First-principles data

Gd-Ag-Zn compound Gd2AgZn [P4/mmm, #123], -1% biaxial strain in the (001) plane | PBEsol+U | net magnetic moment 3.7 μB per atom
HgAgPS4 [I-4, #82] | PET-MAD-S 1.6+D3(BJ) (machine-learned potential) | elastic constant C44 17.54 GPa | Poisson's ratio (Hill average) 0.372 | longitudinal speed of sound in a polycrystal 3.167 km/s | transverse speed of sound in a polycrystal 1.430 km/s | elastic Debye temperature 166.8 K